near-interfacial V_O defect containing 2 added F atoms, a-HfO2 on a-In3GaZn2O8, in the amorphous In3GaZn2O8, 2.9 Å away from interface 1 / r²SCAN (remark: one site in one model; shallow levels aren't counted) / stable charge across the gap of amorphous In3GaZn2O8 0.00 e
Si on In's site with added H near the interface of amorphous Al2O3 on amorphous In3GaZn2O8, 2.3 Å into the amorphous In3GaZn2O8 from interface 1 / r²SCAN (remark: one site in one model; shallow levels aren't counted; includes a wider rearrangement of the stack) / stable charge across the gap of amorphous In3GaZn2O8 2 e